amorphous Hf91Al9 oxide by r²SCAN with HSE06's shift (remark: a learned potential made the glass) -> calculated E_g (Tauc) 5.53 eV, n at 633 nm 2.049
glassy ZrO2-Bi2O3-TiO2 (molar ratio 62.1:24.2:13.7) by r²SCAN+rVV10 (remark: a learned potential made the glass) -> dens. 6.661 g cm⁻³, E-modulus 85.2 GPa, mean cationic coordination number ⟨CN⟩ 5.90, mean nearest-neighbour bond distance 2.175 Å, formation energy E_f -2.79 eV/atom
amorphous Zr57Nb34La9 oxide by r²SCAN (remark: a learned potential made the glass) -> ε(0) 24.5
glassy C95Si5 (mass density 3.483 g cm⁻³) by r²SCAN (remark: a learned potential made the glass) -> ε(0) 9.89